Simulation summary

## w-GaN:Sc with Sc at 8.33% of cation sites, (0001) film at +1% biaxial strain, one quasi-random Ga44Sc4N48 cell, single domain
DFT (LDA) results
remark: not checked against measurements
stiffness matrix element C11: 326 GPa
stiffness matrix element C12: 128 GPa
stiffness matrix element C13: 107 GPa
stiffness matrix element C33: 335 GPa
stiffness matrix element C44: 91 GPa

## wurtzite-type GaN with magnesium substituted on 16.7% and zirconium on 16.7% of the cation sites, (0001) film at 0% biaxial strain, one quasi-random Ga32Mg8Zr8N48 cell, single domain
DFT (LDA) results
remark: not checked against measurements
stiffness matrix element C11: 282 GPa
stiffness matrix element C12: 135 GPa
stiffness matrix element C13: 115 GPa
stiffness matrix element C33: 241 GPa
stiffness matrix element C44: 75 GPa

## HfO₂ in the polar orthorhombic Pca2_1 structure with Gd replacing 6.25% and Ti replacing 3.12% of the cations, charge-balanced by vacancies on 1.56% of the O sites, stress-free, one quasi-random Hf29Gd2TiO63 cell, single domain, axis 1 the long one and 3 along the polarization as counted from fluorite
DFT-PBEsol results
remark: not checked against measurements
stiffness matrix element C11: 362 GPa
stiffness matrix element C22: 378 GPa
stiffness matrix element C33: 380 GPa
stiffness matrix element C23: 130 GPa
stiffness matrix element C13: 118 GPa
stiffness matrix element C12: 146 GPa

## wurtzite-type AlN with magnesium substituted on 25% and hafnium on 25% of the cation sites, stress-free, one quasi-random Al24Mg12Hf12N48 cell, single domain
DFT-r2SCAN results
remark: not checked against measurements
stiffness matrix element C11: 275 GPa
stiffness matrix element C12: 134 GPa
stiffness matrix element C13: 125 GPa
stiffness matrix element C33: 160 GPa
stiffness matrix element C44: 98 GPa

## w-AlN:Er with Er at 33.3% of cation sites, stress-free, one quasi-random Al32Er16N48 cell, single domain
r²SCAN+rVV10 results
remark: not checked against measurements
stiffness matrix element C11: 267 GPa
stiffness matrix element C12: 136 GPa
stiffness matrix element C13: 125 GPa
stiffness matrix element C33: 231 GPa
stiffness matrix element C44: 81 GPa

## w-GaN:Gd with Gd at 8.33% of cation sites, (0001) film at +2% biaxial strain, one quasi-random Ga44Gd4N48 cell, single domain
r²SCAN+rVV10 results
remark: not checked against measurements
stiffness matrix element C11: 291 GPa
stiffness matrix element C12: 110 GPa
stiffness matrix element C13: 98 GPa
stiffness matrix element C33: 307 GPa
stiffness matrix element C44: 90 GPa

## polar orthorhombic (Pca21) Hf0.5Zr0.5O2 with Ca on 3.12% of the cation sites and compensating vacancies on 1.56% of the O sites, (111) film at +1% biaxial strain, one quasi-random Zr16Hf15CaO63 cell, single domain, axis 1 the long one and 3 along the polarization as counted from fluorite
DFT-r2SCAN results
remark: not checked against measurements
stiffness matrix element C11: 320 GPa
stiffness matrix element C22: 379 GPa
stiffness matrix element C33: 380 GPa
stiffness matrix element C23: 122 GPa
stiffness matrix element C13: 94 GPa
stiffness matrix element C12: 122 GPa

## w-GaN:B with B at 16.7% of cation sites, (0001) film at -2% biaxial strain, one quasi-random Ga40B8N48 cell, single domain
DFT (LDA) results
remark: not checked against measurements
stiffness matrix element C11: 452 GPa
stiffness matrix element C12: 180 GPa
stiffness matrix element C13: 113 GPa
stiffness matrix element C33: 439 GPa
stiffness matrix element C44: 106 GPa

## w-AlN:Y with Y at 33.3% of cation sites, stress-free, one quasi-random Al32Y16N48 cell, single domain
DFT-HSE06 results
remark: not checked against measurements
stiffness matrix element C11: 259 GPa
stiffness matrix element C12: 132 GPa
stiffness matrix element C13: 122 GPa
stiffness matrix element C33: 224 GPa
stiffness matrix element C44: 79 GPa

## w-GaN:B with B at 4.17% of cation sites, (0001) film at -2% biaxial strain, one quasi-random Ga46B2N48 cell, single domain
DFT-r2SCAN results
remark: not checked against measurements
stiffness matrix element C11: 408 GPa
stiffness matrix element C12: 166 GPa
stiffness matrix element C13: 106 GPa
stiffness matrix element C33: 451 GPa
stiffness matrix element C44: 98 GPa

## wurtzite-type AlN with calcium substituted on 8.33% and hafnium on 8.33% of the cation sites, (0001) film at 0% biaxial strain, one quasi-random Al40Ca4Hf4N48 cell, single domain
DFT-r2SCAN results
remark: not checked against measurements
stiffness matrix element C11: 330 GPa
stiffness matrix element C12: 137 GPa
stiffness matrix element C13: 115 GPa
stiffness matrix element C33: 290 GPa
stiffness matrix element C44: 102 GPa

## wurtzite-type AlN with calcium substituted on 12.5% and zirconium on 12.5% of the cation sites, stress-free, one quasi-random Al36Ca6Zr6N48 cell, single domain
DFT-HSE06 results
remark: not checked against measurements
stiffness matrix element C11: 298 GPa
stiffness matrix element C12: 138 GPa
stiffness matrix element C13: 117 GPa
stiffness matrix element C33: 237 GPa
stiffness matrix element C44: 94 GPa

## polar o-ZrO₂ with 3.12% of the cations replaced by Sr and 1.56% of the O sites left vacant as compensation, (001) film at +2% biaxial strain, one quasi-random Zr31SrO63 cell, single domain, axis 1 the long one and 3 along the polarization as counted from fluorite
r²SCAN+rVV10 results
remark: not checked against measurements
stiffness matrix element C11: 243 GPa
stiffness matrix element C22: 339 GPa
stiffness matrix element C33: 329 GPa
stiffness matrix element C23: 102 GPa
stiffness matrix element C13: 71 GPa
stiffness matrix element C12: 71 GPa

## polar o-HfO₂ with 3.12% of the cations replaced by Mg and 1.56% of the O sites left vacant as compensation, (111) film at +2% biaxial strain, one quasi-random Hf31MgO63 cell, single domain, axis 1 the long one and 3 along the polarization as counted from fluorite
r²SCAN+rVV10 results
remark: not checked against measurements
stiffness matrix element C11: 301 GPa
stiffness matrix element C22: 383 GPa
stiffness matrix element C33: 388 GPa
stiffness matrix element C23: 116 GPa
stiffness matrix element C13: 79 GPa
stiffness matrix element C12: 106 GPa

## polar o-HfO₂ with 6.25% of the cations replaced by La and 1.56% of the O sites left vacant as compensation, (001) film at -2% biaxial strain, one quasi-random Hf30La2O63 cell, single domain, axis 1 the long one and 3 along the polarization as counted from fluorite
r²SCAN+rVV10 results
remark: not checked against measurements
stiffness matrix element C11: 431 GPa
stiffness matrix element C22: 376 GPa
stiffness matrix element C33: 410 GPa
stiffness matrix element C23: 148 GPa
stiffness matrix element C13: 142 GPa
stiffness matrix element C12: 182 GPa

## wurtzite AlN with Zn on 25% of the cation sites and W on 8.33% of the cation sites, stress-free, one quasi-random Al32Zn12W4N48 cell, single domain
DFT-r2SCAN results
remark: not checked against measurements; the gap is narrow, which makes responses unsure
stiffness matrix element C11: 308 GPa
stiffness matrix element C12: 120 GPa
stiffness matrix element C13: 101 GPa
stiffness matrix element C33: 306 GPa
stiffness matrix element C44: 88 GPa

## wurtzite-type AlN with magnesium substituted on 12.5% and tungsten on 4.17% of the cation sites, stress-free, one quasi-random Al40Mg6W2N48 cell, single domain
DFT-PBEsol results
remark: not checked against measurements
stiffness matrix element C11: 330 GPa
stiffness matrix element C12: 130 GPa
stiffness matrix element C13: 108 GPa
stiffness matrix element C33: 266 GPa
stiffness matrix element C44: 99 GPa

## wurtzite AlN with B on 4.17% of the cation sites and Gd on 4.17% of the cation sites, stress-free, one quasi-random Al44B2Gd2N48 cell, single domain
DFT-HSE06 results
remark: not checked against measurements
stiffness matrix element C11: 380 GPa
stiffness matrix element C12: 140 GPa
stiffness matrix element C13: 116 GPa
stiffness matrix element C33: 365 GPa
stiffness matrix element C44: 113 GPa

## polar o-ZrO₂ with 18.8% of the cations replaced by Y and 4.69% of the O sites left vacant as compensation, stress-free, one quasi-random Zr26Y6O61 cell, single domain, axis 1 the long one and 3 along the polarization as counted from fluorite
DFT-PBEsol results
remark: not checked against measurements; the polar phase is strongly distorted; a more distorted form of the stress-free polar phase is lower
stiffness matrix element C11: 297 GPa
stiffness matrix element C22: 364 GPa
stiffness matrix element C33: 368 GPa
stiffness matrix element C23: 128 GPa
stiffness matrix element C13: 100 GPa
stiffness matrix element C12: 121 GPa

## wurtzite AlN with In on 25% of the cation sites, with the dopants confined to every second basal plane, stress-free, Al36In12N48 cell, single domain
r²SCAN+rVV10 results
remark: not checked against measurements
stiffness matrix element C11: 338 GPa
stiffness matrix element C12: 129 GPa
stiffness matrix element C13: 105 GPa
stiffness matrix element C33: 360 GPa
stiffness matrix element C44: 91 GPa

## w-AlN:Sc with Sc at 29.2% of cation sites, stress-free, one quasi-random Al34Sc14N48 cell, single domain
r²SCAN+rVV10 results
stiffness matrix element C11: 323 GPa
stiffness matrix element C12: 149 GPa
stiffness matrix element C13: 132 GPa
stiffness matrix element C33: 234 GPa
stiffness matrix element C44: 104 GPa

## polar o-Hf₀.₅Zr₀.₅O₂ with 6.25% of the cations replaced by La and 1.56% of the O sites left vacant as compensation, (111) film at +3% biaxial strain, one quasi-random Hf15Zr15La2O63 cell, single domain, axis 1 the long one and 3 along the polarization as counted from fluorite
DFT-PBEsol results
remark: not checked against measurements
stiffness matrix element C11: 187 GPa
stiffness matrix element C22: 298 GPa
stiffness matrix element C33: 315 GPa
stiffness matrix element C23: 80 GPa
stiffness matrix element C13: 39 GPa
stiffness matrix element C12: 43 GPa

## wurtzite GaN with In on 8.33% of the cation sites, (0001) film at 0% biaxial strain, one quasi-random Ga44In4N48 cell, single domain
r²SCAN+rVV10 results
remark: not checked against measurements
stiffness matrix element C11: 348 GPa
stiffness matrix element C12: 135 GPa
stiffness matrix element C13: 99 GPa
stiffness matrix element C33: 382 GPa
stiffness matrix element C44: 91 GPa

## polar o-HfO₂ with 3.12% of the cations replaced by Ca and 1.56% of the O sites left vacant as compensation, (001) film at +1% biaxial strain, one quasi-random Hf31CaO63 cell, single domain, axis 1 the long one and 3 along the polarization as counted from fluorite
DFT-PBEsol results
remark: not checked against measurements
stiffness matrix element C11: 330 GPa
stiffness matrix element C22: 372 GPa
stiffness matrix element C33: 363 GPa
stiffness matrix element C23: 118 GPa
stiffness matrix element C13: 101 GPa
stiffness matrix element C12: 120 GPa